First-principles data

Calculations on a Fe_Si⁰ center in Mn₄Fe₂GeSi (P4̄m2, No. 115) (vs. pure elements, 32 atoms/cell) with optPBE-vdW (remark: doubtful: it includes the strain energy of another functional's geometry) yield a defect formation energy of 1.94 eV.
Calculations on Co₄NiCu₂ (R3m, No. 160) with r2SCAN meta-GGA yield a volume of 11.0 Å³ per atom.